First-principles data

TiNbVBi in I4/mmm | WC (remark: doubtful: it includes the strain energy of another functional's geometry) | alloy formation enthalpy from the P4/mmm parent compounds Ti2VBi and Nb2VBi -2.933 meV atom⁻¹